{"formula": "Zn4Mg6La(11-20) surface", "sg": "P-6m2", "xc": "r²SCAN", "work function φ [eV]": 3.42}
{"formula": "Y2VO5", "sg": "C2/c", "xc": "r2SCAN+U", "remark": "the magnetic order is undecided", "net magnetic moment μ [μB/atom]": 0.12}
{"formula": "η-Ta2N3", "case": "C in dilute solid solution", "xc": "r²SCAN", "heat of solution of carbon on the nitrogen sublattice [eV]": 1.30, "heat of solution of carbon on the nitrogen sublattice at the solubility limit [eV]": 1.30, "misfit volume of substitutional carbon on the nitrogen sublattice [Å3]": 1.3}
{"formula": "GaSb15Br48(11-1) surface", "sg": "Cm", "xc": "r2SCAN+rVV10", "E_surf [J m⁻²]": 0.17}
{"formula": "FePd2Au", "sg": "P4/mmm", "xc": "r²SCAN", "shear modulus [GPa]": 46, "modulus of elasticity [GPa]": 128}
{"formula": "GaAgSeS", "sg": "Cc", "xc": "r2SCANh", "mean atomic volume [A^3/atom]": 23.1}
{"formula": "InScS3", "sg": "I41/amd", "xc": "G0W0 from r2SCAN, before the exciton", "calculated Eg (G0W0, no excitonic correction) [eV]": 2.83}
{"formula": "Sc3IrO6", "sg": "R-3", "case": "start: r²SCAN", "xc": "GW (G0W0 from r2SCAN)", "calculated energy gap [eV]": 4.09}
{"formula": "Ca3Pd4As4", "sg": "Immm", "xc": "r²SCAN", "net magnetic moment μ [μB/atom]": 0.00}
{"formula": "InSb2S4I", "sg": "C2/m", "xc": "HSE06+D3", "E_f [eV atom⁻¹]": -0.45}
{"formula": "Cd8Zn3IrTe12", "sg": "P1", "xc": "r2SCAN+rVV10", "largest site-resolved magnetic moment [μ_B]": 1.29, "μ_0M_s [T]": 0.00, "energy by which FM order is favored over the best competing order [meV per magnetic atom]": -40}
{"formula": "Zn2GeS4", "sg": "I-42m", "xc": "HSE", "calculated Eg (direct) [eV]": 3.61, "calculated E_gap with SO coupling [eV]": 3.59}
{"formula": "Bi5Sn2In5(112) surface", "sg": "C2/m", "xc": "r2SCAN+rVV10", "remark": "perhaps lowered by a distortion", "E_surf [J m⁻²]": 0.44}
{"formula": "Ni12Fe3V", "sg": "P4/mmm", "xc": "r²SCAN", "mean atomic volume [A^3/atom]": 10.9}
{"formula": "lead(IV) sulfide (PbS2)", "sg": "I4/mcm", "case": "interstitial H atom", "xc": "the study of a defect (r2SCAN, against HSE06's band edges)", "ΔEf of the defect at midgap under optimal growth conditions for its formation [eV]": 1.56}
{"formula": "4H-silicon carbide", "xc": "HSEsol", "calculated energy gap [eV]": 3.09, "measured": "band gap 3.23 eV (4H, indirect)"}
{"formula": "A-site-ordered perovskite V4Pd3CaO12", "xc": "r²SCAN", "largest site-resolved magnetic moment [μ_B]": 0.88, "μ_0M_s [T]": 0.23, "magnitude of the spin polarization at the Fermi level [%]": 100, "energy by which FM order is favored over the best competing order [meV per magnetic atom]": 57}
{"formula": "In3Ag8(105) surface", "sg": "P21/m", "xc": "r²SCAN", "E_surf [J m⁻²]": 0.74}
{"formula": "HfTa4C5", "sg": "I4/m", "case": "(001) surface", "xc": "r²SCAN", "work function φ [eV]": 3.38}
{"formula": "Sr3Ga2O6", "sg": "P21", "case": "(100) surface", "xc": "r²SCAN", "E_surf [J m⁻²]": 0.92}
{"formula": "PdSi31B16P16", "sg": "C2", "xc": "r²SCAN", "net magnetic moment μ [μB/atom]": 0.03}
{"formula": "Nb2Bi4O11", "sg": "P-1", "xc": "HSE", "calculated Eg (direct) [eV]": 3.52}
{"formula": "Bi3Au2Sb", "sg": "R-3", "xc": "r2SCAN+rVV10", "net magnetic moment μ [μB/atom]": 0.00}
{"formula": "AlAc3S6(131) surface", "sg": "Cmc21", "xc": "r2SCAN+rVV10", "E_surf [J m⁻²]": 0.75}